| formula | symmetry | case | method | remark | log10 of the helium solubility (atoms per host atom) at 100 °C | log10 of the helium solubility (atoms per host atom) at 400 °C | log10 of the helium solubility (atoms per host atom) at 800 °C |
|---|---|---|---|---|---|---|---|
| iridium | #225 | He_i center, He partial pressure 1 bar, compound phases not considered | r2SCAN | not checked against measurements | -95.7 | -55.3 | -36.5 |
| copper | #225 | He–vacancy complex, 1 bar He, equilibrium vacancies, compound phases excluded | r2SCAN | not checked against measurements | -43.2 | -26.6 | -18.8 |
| ruthenium aluminide | #221 | He_i center, He partial pressure 1 bar, compound phases not considered | r2SCAN | not checked against measurements | -69.4 | -41.2 | -28.0 |
| titanium disilicide | #70 | He_i center, He partial pressure 1 bar, compound phases not considered | PBEsol on rescaled r²SCAN geometries | not checked against measurements | -58.3 | -35.0 | -24.2 |
| molybdenum | #229 | He–vacancy complex, 1 bar He, equilibrium vacancies, compound phases excluded | RPBE on rescaled r²SCAN geometries | not checked against measurements | -68.1 | -40.4 | -27.5 |
| rhodium | #225 | He–vacancy complex, 1 bar He, equilibrium vacancies, compound phases excluded | RPBE on rescaled r²SCAN geometries | not checked against measurements | -51.9 | -31.5 | -22.0 |
| tungsten | #229 | He–vacancy complex, 1 bar He, equilibrium vacancies, compound phases excluded | RPBE on rescaled r²SCAN geometries | not checked against measurements | -73.7 | -43.6 | -29.6 |
| nickel | #225 | He_i center, ferromagnetic, under 1 bar of He, if no compound forms | r²SCAN on rescaled RPBE geometries | not checked against measurements; this functional tends to overestimate metals' moments | -70.3 | -41.5 | -28.1 |